Task: estimate the HSE06 + Boltzmann transport with a constant mean free path result for intermetallic Pt5Al3 (No. 55) (structure optimized with r2SCAN, axes chosen so that b > a > c) (remark: the same calculation in r2SCAN missed its lab check).
Answer: 295 K ordinary Hall coeff. (low field, B along a, − for electrons, + for holes) -8.51 ×10⁻¹⁰ m³/C, low-field ordinary Hall constant at 295 K for a field applied along the b direction (positive if hole-like) -4.85 ×10⁻¹⁰ m³/C, normal Hall coefficient at 295 K in a weak magnetic field parallel to c (negative for n-type conduction) -3.84 ×10⁻¹⁰ m³/C and directional mean of the ordinary Hall coefficient for ωcτ ≪ 1 at 295 K (RH < 0 for electrons) -5.73 ×10⁻¹⁰ m³/C

Task: estimate the LAK + Boltzmann transport with a constant relaxation time result for bcc Hg (after r2SCAN structural relaxation) (remark: the same calculation in r2SCAN missed its lab check on Hall coefficients for a constant mean free path; the lattice has imaginary phonons at 295 K in one or more functionals).
Answer: low-field Hall coefficient R0 at T = 295 K -7.08 ×10⁻¹⁰ m³/C

Task: estimate the HSE06 + Boltzmann transport with a constant relaxation time result for cubic NiAs2 (after r2SCAN structural relaxation) (remark: the same calculation in r2SCAN missed its lab check on Hall coefficients for a constant mean free path).
Answer: low-field Hall coefficient R0 at T = 295 K 22.1 ×10⁻¹⁰ m³/C

Q: What does r2SCAN + Boltzmann transport with a constant mean free path give for Ca2Pt2Ge (calcium platinum germanide) (No. 15) (relaxed using the r2SCAN functional, b the shortest axis and a the longest) (remark: this method missed its lab check; the mean Hall coefficient's sign depends on the scattering that is assumed; the bands' parts of the mean Hall coefficient nearly cancel, so unequal scattering could change even its sign; so anisotropic that a polycrystal's value can lie far from the mean)?
A: The directional mean of the ordinary Hall coefficient for ωcτ ≪ 1 at 295 K (RH < 0 for electrons) is -0.100 ×10⁻¹⁰ m³/C.

Task: estimate the HSE06 + Boltzmann transport with a constant mean free path result for Mo3NiB3 (Cmcm) (r2SCAN structure, axes a < b < c) (remark: the same calculation in r2SCAN missed its lab check).
Answer: 295 K ordinary Hall coeff. (low field, B along a, − for electrons, + for holes) -3.73 ×10⁻¹⁰ m³/C, low-field ordinary Hall constant at 295 K for a field applied along the b direction (positive if hole-like) -0.977 ×10⁻¹⁰ m³/C, normal Hall coefficient at 295 K in a weak magnetic field parallel to c (negative for n-type conduction) -3.21 ×10⁻¹⁰ m³/C and directional mean of the ordinary Hall coefficient for ωcτ ≪ 1 at 295 K (RH < 0 for electrons) -2.64 ×10⁻¹⁰ m³/C

Q: What does r2SCAN with spin–orbit coupling + Boltzmann transport with a constant mean free path give for CdMo6S8 (cadmium molybdenum sulfide) (No. 148) (after r2SCAN structural relaxation) (remark: the same calculation in r2SCAN missed its lab check)?
A: The 295 K ordinary Hall coeff. (low field, B along a, − for electrons, + for holes) is 1.29 ×10⁻¹⁰ m³/C, the normal Hall coefficient at 295 K in a weak magnetic field parallel to c (negative for n-type conduction) is -5.44 ×10⁻¹⁰ m³/C and the directional mean of the ordinary Hall coefficient for ωcτ ≪ 1 at 295 K (RH < 0 for electrons) is -0.951 ×10⁻¹⁰ m³/C.

Task: estimate the LAK + Boltzmann transport with a constant mean free path result for intermetallic Lu5In3 (No. 193) (after r2SCAN structural relaxation) (remark: the same calculation in r2SCAN missed its lab check; a lower, magnetic state may exist; a component's sign depends on the scattering that is assumed).
Answer: 295 K ordinary Hall coeff. (low field, B along a, − for electrons, + for holes) 3.64 ×10⁻¹⁰ m³/C, normal Hall coefficient at 295 K in a weak magnetic field parallel to c (negative for n-type conduction) -1.47 ×10⁻¹⁰ m³/C and directional mean of the ordinary Hall coefficient for ωcτ ≪ 1 at 295 K (RH < 0 for electrons) 1.94 ×10⁻¹⁰ m³/C

Q: What does r2SCAN with spin–orbit coupling + Boltzmann transport with a constant mean free path give for LuNi2B2C (No. 139) (after r2SCAN structural relaxation) (remark: the same calculation in r2SCAN missed its lab check)?
A: The 295 K ordinary Hall coeff. (low field, B along a, − for electrons, + for holes) is -2.55 ×10⁻¹⁰ m³/C, the normal Hall coefficient at 295 K in a weak magnetic field parallel to c (negative for n-type conduction) is -2.24 ×10⁻¹⁰ m³/C and the directional mean of the ordinary Hall coefficient for ωcτ ≪ 1 at 295 K (RH < 0 for electrons) is -2.44 ×10⁻¹⁰ m³/C.

Task: estimate the LAK + Boltzmann transport with a constant mean free path result for intermetallic Ti2Ag (No. 139) (after r2SCAN structural relaxation) (remark: the same calculation in r2SCAN missed its lab check).
Answer: 295 K ordinary Hall coeff. (low field, B along a, − for electrons, + for holes) 0.859 ×10⁻¹⁰ m³/C, normal Hall coefficient at 295 K in a weak magnetic field parallel to c (negative for n-type conduction) 1.92 ×10⁻¹⁰ m³/C and directional mean of the ordinary Hall coefficient for ωcτ ≪ 1 at 295 K (RH < 0 for electrons) 1.21 ×10⁻¹⁰ m³/C

Task: estimate the PBEsol + Boltzmann transport with a constant relaxation time result for L12 Pd3Sn (Pm-3m) (r2SCAN structure) (remark: the same calculation in r2SCAN missed its lab check on Hall coefficients for a constant mean free path).
Answer: low-field Hall coefficient R0 at T = 295 K 51.2 ×10⁻¹⁰ m³/C

Task: estimate the HSE06 + Boltzmann transport with a constant relaxation time result for BaCu2Sb2 (barium copper antimonide) (No. 129) (after r2SCAN structural relaxation) (remark: the same calculation in r2SCAN missed its lab check on Hall coefficients for a constant mean free path; so anisotropic that a polycrystal's value can lie far from the mean).
Answer: 295 K ordinary Hall coeff. (low field, B along a, − for electrons, + for holes) 3.96 ×10⁻¹⁰ m³/C, normal Hall coefficient at 295 K in a weak magnetic field parallel to c (negative for n-type conduction) 1.47 ×10⁻¹⁰ m³/C and directional mean of the ordinary Hall coefficient for ωcτ ≪ 1 at 295 K (RH < 0 for electrons) 3.13 ×10⁻¹⁰ m³/C

Task: estimate the LAK + Boltzmann transport with a constant relaxation time result for Nb3Ru5B2 (niobium ruthenium boride) (No. 127) (after r2SCAN structural relaxation) (remark: the same calculation in r2SCAN missed its lab check on Hall coefficients for a constant mean free path; so anisotropic that a polycrystal's value can lie far from the mean).
Answer: 295 K ordinary Hall coeff. (low field, B along a, − for electrons, + for holes) -0.901 ×10⁻¹⁰ m³/C, normal Hall coefficient at 295 K in a weak magnetic field parallel to c (negative for n-type conduction) 62.9 ×10⁻¹⁰ m³/C and directional mean of the ordinary Hall coefficient for ωcτ ≪ 1 at 295 K (RH < 0 for electrons) 20.4 ×10⁻¹⁰ m³/C

Task: estimate the r2SCAN + Boltzmann transport with a constant relaxation time result for intermetallic RhGa3 (No. 136) (after r2SCAN structural relaxation) (remark: this method missed its lab check on Hall coefficients for a constant mean free path; a component's sign depends on the scattering that is assumed).
Answer: 295 K ordinary Hall coeff. (low field, B along a, − for electrons, + for holes) -0.831 ×10⁻¹⁰ m³/C, normal Hall coefficient at 295 K in a weak magnetic field parallel to c (negative for n-type conduction) -38.9 ×10⁻¹⁰ m³/C and directional mean of the ordinary Hall coefficient for ωcτ ≪ 1 at 295 K (RH < 0 for electrons) -13.5 ×10⁻¹⁰ m³/C

Q: What does HSE06 + Boltzmann transport with a constant relaxation time give for KNa2 (P63/mmc) (r2SCAN structure) (remark: the same calculation in r2SCAN missed its lab check on Hall coefficients for a constant mean free path; a lower, magnetic state may exist)?
A: The 295 K ordinary Hall coeff. (low field, B along a, − for electrons, + for holes) is -3.67 ×10⁻¹⁰ m³/C, the normal Hall coefficient at 295 K in a weak magnetic field parallel to c (negative for n-type conduction) is -2.57 ×10⁻¹⁰ m³/C and the directional mean of the ordinary Hall coefficient for ωcτ ≪ 1 at 295 K (RH < 0 for electrons) is -3.31 ×10⁻¹⁰ m³/C.

Q: What does PBEsol + Boltzmann transport with electron-phonon scattering give for B2 YTl (remark: the same calculation in r2SCAN missed its lab check on Hall coefficients for a constant mean free path)?
A: The low-field Hall coefficient R0 at T = 295 K is -7.14 ×10⁻¹⁰ m³/C and the phonon-limited μH(295 K) is 20 cm²/(V s).

Task: estimate the r2SCAN + Boltzmann transport with a constant mean free path result for LaRh3Si2 (lanthanum rhodium silicide) (No. 191) (after r2SCAN structural relaxation) (remark: this method missed its lab check; the bands' parts of the mean Hall coefficient nearly cancel, so unequal scattering could change even its sign; so anisotropic that a polycrystal's value can lie far from the mean).
Answer: 295 K ordinary Hall coeff. (low field, B along a, − for electrons, + for holes) 3.59 ×10⁻¹⁰ m³/C, normal Hall coefficient at 295 K in a weak magnetic field parallel to c (negative for n-type conduction) -11.4 ×10⁻¹⁰ m³/C and directional mean of the ordinary Hall coefficient for ωcτ ≪ 1 at 295 K (RH < 0 for electrons) -1.40 ×10⁻¹⁰ m³/C

Q: What does PBEsol + Boltzmann transport with a constant mean free path give for Cs3Cu8Se6 (C2/m) (r2SCAN structure, axes b < c < a) (remark: the same calculation in r2SCAN missed its lab check; the mean Hall coefficient's sign depends on the scattering that is assumed; so anisotropic that a polycrystal's value can lie far from the mean)?
A: The directional mean of the ordinary Hall coefficient for ωcτ ≪ 1 at 295 K (RH < 0 for electrons) is 3.90 ×10⁻¹⁰ m³/C.

Task: estimate the PBEsol + Boltzmann transport with a constant relaxation time result for Na3B20 (sodium boride) (No. 65) (structure optimized with r2SCAN, axes chosen so that b > a > c) (remark: the same calculation in r2SCAN missed its lab check on Hall coefficients for a constant mean free path; a component's sign depends on the scattering that is assumed; so anisotropic that a polycrystal's value can lie far from the mean).
Answer: 295 K ordinary Hall coeff. (low field, B along a, − for electrons, + for holes) 23.1 ×10⁻¹⁰ m³/C, low-field ordinary Hall constant at 295 K for a field applied along the b direction (positive if hole-like) 5.20 ×10⁻¹⁰ m³/C, normal Hall coefficient at 295 K in a weak magnetic field parallel to c (negative for n-type conduction) 12.2 ×10⁻¹⁰ m³/C and directional mean of the ordinary Hall coefficient for ωcτ ≪ 1 at 295 K (RH < 0 for electrons) 13.5 ×10⁻¹⁰ m³/C

Task: estimate the r2SCAN + Boltzmann transport with a constant relaxation time result for intermetallic Li9Al4 (No. 12) (relaxed using the r2SCAN functional, b the shortest axis and a the longest) (remark: this method missed its lab check on Hall coefficients for a constant mean free path; a component's sign depends on the scattering that is assumed).
Answer: directional mean of the ordinary Hall coefficient for ωcτ ≪ 1 at 295 K (RH < 0 for electrons) -0.254 ×10⁻¹⁰ m³/C

Q: What does r2SCAN + Boltzmann transport with a constant relaxation time give for Zr2PbC (P63/mmc) (r2SCAN structure) (remark: this method missed its lab check on Hall coefficients for a constant mean free path; so anisotropic that a polycrystal's value can lie far from the mean)?
A: The 295 K ordinary Hall coeff. (low field, B along a, − for electrons, + for holes) is -5.91 ×10⁻¹⁰ m³/C, the normal Hall coefficient at 295 K in a weak magnetic field parallel to c (negative for n-type conduction) is -1.73 ×10⁻¹⁰ m³/C and the directional mean of the ordinary Hall coefficient for ωcτ ≪ 1 at 295 K (RH < 0 for electrons) is -4.52 ×10⁻¹⁰ m³/C.

Q: What does r2SCAN with spin–orbit coupling + Boltzmann transport with a constant mean free path give for intermetallic Li2CuSn (No. 216) (after r2SCAN structural relaxation) (remark: the same calculation in r2SCAN missed its lab check)?
A: The low-field Hall coefficient R0 at T = 295 K is 2.19 ×10⁻¹⁰ m³/C.

Q: What does PBEsol + Boltzmann transport with a constant relaxation time give for CaRu2P2 (calcium ruthenium phosphide) (No. 139) (after r2SCAN structural relaxation) (remark: the same calculation in r2SCAN missed its lab check on Hall coefficients for a constant mean free path)?
A: The 295 K ordinary Hall coeff. (low field, B along a, − for electrons, + for holes) is 3.28 ×10⁻¹⁰ m³/C, the normal Hall coefficient at 295 K in a weak magnetic field parallel to c (negative for n-type conduction) is -1.48 ×10⁻¹⁰ m³/C and the directional mean of the ordinary Hall coefficient for ωcτ ≪ 1 at 295 K (RH < 0 for electrons) is 1.70 ×10⁻¹⁰ m³/C.

Task: estimate the r2SCAN + Boltzmann transport with a constant relaxation time result for intermetallic NbGa3 (No. 139) (after r2SCAN structural relaxation) (remark: this method missed its lab check on Hall coefficients for a constant mean free path).
Answer: 295 K ordinary Hall coeff. (low field, B along a, − for electrons, + for holes) -27.2 ×10⁻¹⁰ m³/C, normal Hall coefficient at 295 K in a weak magnetic field parallel to c (negative for n-type conduction) 60.6 ×10⁻¹⁰ m³/C and directional mean of the ordinary Hall coefficient for ωcτ ≪ 1 at 295 K (RH < 0 for electrons) 2.02 ×10⁻¹⁰ m³/C

Task: estimate the PBEsol + Boltzmann transport with a constant mean free path result for HfP2 (hafnium phosphide) (No. 62) (crystal structure from r2SCAN, cell edges b, a, c in order of increasing length) (remark: the same calculation in r2SCAN missed its lab check; the mean Hall coefficient's sign depends on the scattering that is assumed; so anisotropic that a polycrystal's value can lie far from the mean).
Answer: 295 K ordinary Hall coeff. (low field, B along a, − for electrons, + for holes) 29.8 ×10⁻¹⁰ m³/C, low-field ordinary Hall constant at 295 K for a field applied along the b direction (positive if hole-like) -50.3 ×10⁻¹⁰ m³/C, normal Hall coefficient at 295 K in a weak magnetic field parallel to c (negative for n-type conduction) -4.99 ×10⁻¹⁰ m³/C and directional mean of the ordinary Hall coefficient for ωcτ ≪ 1 at 295 K (RH < 0 for electrons) -8.50 ×10⁻¹⁰ m³/C

Q: What does r2SCAN + Boltzmann transport with a constant mean free path give for Chevrel-phase YMo6S8 (No. 148) (after r2SCAN structural relaxation) (remark: this method missed its lab check; so anisotropic that a polycrystal's value can lie far from the mean)?
A: The 295 K ordinary Hall coeff. (low field, B along a, − for electrons, + for holes) is 11.3 ×10⁻¹⁰ m³/C, the normal Hall coefficient at 295 K in a weak magnetic field parallel to c (negative for n-type conduction) is 31.0 ×10⁻¹⁰ m³/C and the directional mean of the ordinary Hall coefficient for ωcτ ≪ 1 at 295 K (RH < 0 for electrons) is 17.9 ×10⁻¹⁰ m³/C.

Q: What does r2SCAN + Boltzmann transport with electron-phonon scattering give for intermetallic Pt2In3 (No. 164) (remark: this method missed its lab check on Hall coefficients for a constant mean free path)?
A: The 295 K ordinary Hall coeff. (low field, B along a, − for electrons, + for holes) is 5.40 ×10⁻¹⁰ m³/C, the normal Hall coefficient at 295 K in a weak magnetic field parallel to c (negative for n-type conduction) is 5.75 ×10⁻¹⁰ m³/C, the directional mean of the ordinary Hall coefficient for ωcτ ≪ 1 at 295 K (RH < 0 for electrons) is 5.52 ×10⁻¹⁰ m³/C and the phonon-limited Hall mobility at 295 K from direction-averaged transport coefficients is 61 cm²/(V s).

Q: What does PBEsol + Boltzmann transport with electron-phonon scattering give for L21 Cu2HfAl (remark: the same calculation in r2SCAN missed its lab check on Hall coefficients for a constant mean free path)?
A: The low-field Hall coefficient R0 at T = 295 K is -2.49 ×10⁻¹⁰ m³/C and the phonon-limited μH(295 K) is 19 cm²/(V s).

Task: estimate the r2SCAN + Boltzmann transport with a constant relaxation time result for TiGeSb (No. 129) (after r2SCAN structural relaxation) (remark: this method missed its lab check on Hall coefficients for a constant mean free path; a component's sign depends on the scattering that is assumed; so anisotropic that a polycrystal's value can lie far from the mean).
Answer: 295 K ordinary Hall coeff. (low field, B along a, − for electrons, + for holes) -0.875 ×10⁻¹⁰ m³/C, normal Hall coefficient at 295 K in a weak magnetic field parallel to c (negative for n-type conduction) 2.39 ×10⁻¹⁰ m³/C and directional mean of the ordinary Hall coefficient for ωcτ ≪ 1 at 295 K (RH < 0 for electrons) 0.215 ×10⁻¹⁰ m³/C

Q: What does LAK + Boltzmann transport with a constant relaxation time give for V-phase Sc2AlSi2 (after r2SCAN structural relaxation) (remark: the same calculation in r2SCAN missed its lab check on Hall coefficients for a constant mean free path)?
A: The 295 K ordinary Hall coeff. (low field, B along a, − for electrons, + for holes) is 4.59 ×10⁻¹⁰ m³/C, the normal Hall coefficient at 295 K in a weak magnetic field parallel to c (negative for n-type conduction) is -4.73 ×10⁻¹⁰ m³/C and the directional mean of the ordinary Hall coefficient for ωcτ ≪ 1 at 295 K (RH < 0 for electrons) is 1.48 ×10⁻¹⁰ m³/C.

Task: estimate the r2SCAN with spin–orbit coupling + Boltzmann transport with a constant mean free path result for TaRhTe4 (tantalum rhodium telluride) (No. 31) (r2SCAN-optimized geometry with lattice parameters a < b < c) (remark: the same calculation in r2SCAN missed its lab check; without dispersion, so weakly bound layers or chains may lie too far apart; its Fermi surface is small, so slight doping could change this greatly; so anisotropic that a polycrystal's value can lie far from the mean).
Answer: 295 K ordinary Hall coeff. (low field, B along a, − for electrons, + for holes) 476 ×10⁻¹⁰ m³/C, low-field ordinary Hall constant at 295 K for a field applied along the b direction (positive if hole-like) 197 ×10⁻¹⁰ m³/C, normal Hall coefficient at 295 K in a weak magnetic field parallel to c (negative for n-type conduction) -18.2 ×10⁻¹⁰ m³/C and directional mean of the ordinary Hall coefficient for ωcτ ≪ 1 at 295 K (RH < 0 for electrons) 218 ×10⁻¹⁰ m³/C

Task: estimate the LAK + Boltzmann transport with a constant mean free path result for Au3Zn (R2) (r2SCAN-relaxed structure, c < b < a) (remark: the same calculation in r2SCAN missed its lab check).
Answer: 295 K ordinary Hall coeff. (low field, B along a, − for electrons, + for holes) 0.605 ×10⁻¹⁰ m³/C, low-field ordinary Hall constant at 295 K for a field applied along the b direction (positive if hole-like) 2.67 ×10⁻¹⁰ m³/C, normal Hall coefficient at 295 K in a weak magnetic field parallel to c (negative for n-type conduction) 2.07 ×10⁻¹⁰ m³/C and directional mean of the ordinary Hall coefficient for ωcτ ≪ 1 at 295 K (RH < 0 for electrons) 1.78 ×10⁻¹⁰ m³/C

Q: What does r2SCAN with spin–orbit coupling + Boltzmann transport with a constant mean free path give for intermetallic Au2InGa2 (No. 194) (after r2SCAN structural relaxation) (remark: the same calculation in r2SCAN missed its lab check)?
A: The 295 K ordinary Hall coeff. (low field, B along a, − for electrons, + for holes) is 0.403 ×10⁻¹⁰ m³/C, the normal Hall coefficient at 295 K in a weak magnetic field parallel to c (negative for n-type conduction) is 0.442 ×10⁻¹⁰ m³/C and the directional mean of the ordinary Hall coefficient for ωcτ ≪ 1 at 295 K (RH < 0 for electrons) is 0.416 ×10⁻¹⁰ m³/C.